First-principles data

Compound  Symmetry  System  Theory  Strain energy per atom [meV per atom]  Average in-plane stress (tensile positive) [GPa]
orthorhombic ordered PbZr0.5Ti0.5O3  #25  -1.2% biaxial strain in the (010) plane  PBE  2.096  -1.850